Task: estimate the vdW-DF-C09 result for a nanosheet of Mo3S4Se4Ta.
Answer: density of states N(E) averaged over approximately E_F ± 0.4 eV 0.332 states/eV per atom